Pb7GaSn (space group P312) / LAK / formation energy per atom: 0.1 eV atom⁻¹
Ru2CoNi (space group P-6m2), (11-20) surface, 3.9 Å film / PBEsol / specific surface energy: 3.1 J/m²
TaW2Mo (space group F-43m), (110) surface, 11.2 Å film / rev-vdW-DF2 / E_vac − EF: 4.9 eV
bixbyite In2O3 (space group Ia-3), Sb dopant on an In site (site 1 of 2), substitution level 1/16 / LDA (remark: doubtful) / calculated largest spacing between adjacent energy levels near the Fermi level: 0.792 eV [measured: undoped In2O3 (Ia-3): band gap = 2.62 eV (single crystal, indirect forbidden, optical absorption)]
MgLa2CBi (space group P4/mmm), neutral interstitial B atom, 40 atoms per supercell / HSE06 / density of electronic states g(E) within roughly 0.4 eV on either side of the Fermi level: 0.326 states/eV per atom
Y5Bi4S (space group I4/m), (110) surface, 6.8 Å film / HSE06 / E_vac − EF: 3.8 eV
Sr2Rh4ZnSn3 (space group P-4m2), Al substituting for Sn (5-fold site), 16.7% Al / r²SCAN / cell parameter a: 4.467 Å / lattice constant c: 10.51 Å / average distance from the impurity site to the 5 nearest atoms: 2.477 Å / relative change in mean atomic volume: -2.001 %
TaNb2C2 (11-20) surface (space group R-3m), 6.3-Å-thick slab / PBEsol / specific surface energy: 3.5 J/m²